Calculated properties

Task: estimate the DFT-r2SCAN result for Ga2Ge2O7 (space group P21/c).
Answer: density 5.54 g/cm³, energy above competing phases 48 meV/atom and cohesive energy 4.92 eV/atom

Q: What does DFT-HSE06 give for orthorhombic Zn<sub>2</sub>PBr (space group Pna2<sub>1</sub>, #33)?
A: The computed least direct gap is 2.80 eV, the computed band gap with spin-orbit coupling is 2.77 eV, the density is 4.15 g/cm³ and the energy above competing phases is 4 meV/atom.

Task: estimate the DFT-HSE06 result for Th2GeSi3 (space group Imm2).
Answer: density 8.17 g/cm³ and energy above competing phases 61 meV/atom

Task: estimate the DFT-HSE06 result for ThMo2O8 (space group P21/c).
Answer: computed least direct gap 5.18 eV and computed band gap with spin-orbit coupling 5.08 eV

Task: estimate the a learned potential, on a structure that the potential relaxed and DFT didn't result for orthorhombic Ti<sub>4</sub>Mo<sub>3</sub>PtB<sub>8</sub> (space group Pmmm, #47).
Answer: volume by a learned potential, on a structure that it relaxed and DFT didn't 10.21 Å³ per atom, formation energy by a learned potential, on a structure that it relaxed and DFT didn't -0.806 eV per atom and energy above rivals by a learned potential, on a structure that it relaxed and DFT didn't 35 meV per atom

Q: What does RPBE give for the (101) face of orthorhombic HfNiGe (space group Pnma, #62)?
A: The adsorption energy of C by RPBE is 1.91 eV.

Task: estimate the DFT-r2SCAN result for ScCo2As (space group Fm-3m).
Answer: shear modulus 59 GPa and Young's modulus 158 GPa

Task: estimate the DFT-r2SCAN result for orthorhombic Ba<sub>2</sub>NiGe<sub>2</sub> (space group Pbcm, #57).
Answer: net moment 0.00 μB/atom

Q: What does r2SCAN+rVV10 give for trigonal Cd<sub>17</sub>Te<sub>2</sub> (space group P321, #150)?
A: The volume is 24.6 Å³/atom.

Q: What does DFT-r2SCAN give for trigonal TbYF<sub>6</sub> (space group P321, #150)?
A: The energy of formation is -4.48 eV/atom.

Task: estimate the DFT-r2SCAN result for trigonal CsScThBTe<sub>2</sub> (space group P3m1, #156).
Answer: computed band gap 0.34 eV

Q: What does DFT-r2SCAN give for the (11-20) surface of Ba3AgSbO6 (space group R-3c)?
A: The ionization energy is 3.31 eV.

Q: What does HSEsol give for orthorhombic ordered Mg<sub>0.5</sub>Zn<sub>0.5</sub>O (space group Pmc2<sub>1</sub>, #26)?
A: The energy of formation is -2.19 eV/atom.

Q: What does r2SCAN+rVV10 give for monoclinic Li<sub>2</sub>Ag<sub>8</sub>Pb<sub>5</sub>Mg<sub>5</sub>S<sub>20</sub> (space group C2, #5)?
A: The volume is 23.9 Å³/atom.

Q: What does the study of adsorption in HSE06 (starting from r2SCAN's structures) give for the (0001) face of trigonal SrCa<sub>2</sub>Al<sub>6</sub>C<sub>6</sub> (space group P-3m1, #164)?
A: The adsorption energy of H by HSE06 is -1.10 eV.

Q: What does DFT-HSE06 give for cubic Hg<sub>3</sub>S<sub>2</sub>F<sub>2</sub> (space group I2<sub>1</sub>3, #199)?
A: The computed band gap is 3.27 eV.

Task: estimate the DFT-HSE06 result for orthorhombic LiFeSiO<sub>4</sub> (space group Pnma, #62).
Answer: net moment 0.00 μB/atom

Q: What does r2SCAN+rVV10 give for a neutral Se vacancy in hexagonal ordered CaTe<sub>0.5</sub>Se<sub>0.5</sub> (space group P6<sub>3</sub>/mmc, #194) (selenium chemical potential at its upper limit)?
A: The defect formation energy is 5.26 eV.

Q: What does DFT-r2SCAN give for the (015) face of orthorhombic Ba<sub>2</sub>Cu<sub>3</sub>Ag (space group Imm2, #44)?
A: The surface energy is 0.65 J/m2.

Q: What does r2SCAN+rVV10 give for InTa2Se4 (space group Pmm2)?
A: The computed band gap is 0.00 eV.

Task: estimate the DFT-r2SCAN result for triclinic Ba<sub>8</sub>Hf<sub>6</sub>O<sub>19</sub>(O<sub>2</sub>) (space group P1, #1).
Answer: shear modulus 71 GPa and Young's modulus 179 GPa

Q: What does DFT-PBEsol give for orthorhombic Ni<sub>10</sub>In<sub>2</sub>Pb<sub>3</sub>Sn<sub>4</sub>Ge<sub>10</sub> (space group Amm2, #38)?
A: The density is 8.40 g/cm³ and the states at Fermi level is 0.42 per eV per atom.

Task: estimate the r2SCAN+rVV10 result for monoclinic Bi<sub>2</sub>Se<sub>3</sub> (bismuth triselenide) (space group P2<sub>1</sub>/m, #11).
Answer: mean surface energy of the equilibrium shape 0.34 J/m², share of the equilibrium shape on its main form of face 33 %, flatness of the equilibrium shape 1.53, elongation of the equilibrium shape 1.15, sphericity of the equilibrium shape 0.89 and formation energy of a 5 nm particle -0.338 eV per atom

Q: What does DFT-r2SCAN give for the (0001) face of rhombohedral HgSi<sub>2</sub>O<sub>4</sub> (space group R-3m, #166) (remark: may be polar)?
A: The surface energy is 1.40 J/m2.

Q: What does DFT-HSE06 give for Mn2GeO6 (space group Pmma)?
A: The computed least direct gap is 1.86 eV.

Task: estimate the DFT-HSE06 result for monoclinic HfGe(PO<sub>4</sub>)<sub>2</sub> (space group C2, #5).
Answer: volume 18.1 Å³/atom

Q: What does r2SCAN+rVV10 give for monoclinic BaAg<sub>3</sub>Sb<sub>2</sub> (space group C2/m, #12)?
A: The density is 7.63 g/cm³, the energy above competing phases is 28 meV/atom, the cohesive energy is 3.35 eV/atom and the states at Fermi level is 0.22 per eV per atom.

Task: estimate the DFT-r2SCAN result for Sc4GeSe2 (space group Cmcm).
Answer: bulk modulus 83 GPa

Task: estimate the DFT-HSE06 result for pyrochlore Lu<sub>2</sub>Pt<sub>2</sub>O<sub>7</sub>.
Answer: computed least direct gap 3.84 eV

Q: What does r2SCAN+rVV10 give for the (10-14) face of rhombohedral CsNdTe<sub>2</sub> (space group R-3m, #166) (atoms: as cut) (remark: 4f levels left out)?
A: The semilocal ionisation energy is 4.41 eV and the semilocal electron affinity is 2.97 eV.

Task: estimate the DFT-r2SCAN result for rhombohedral ordered Hf<sub>0.5</sub>Zr<sub>0.5</sub>N (space group R-3m, #166) (spin-unpolarized).
Answer: energy of formation -1.92 eV/atom

Q: What does DFT-HSE06 give for Li2CuI3 (space group Cmc21)?
A: The computed least direct gap is 4.12 eV.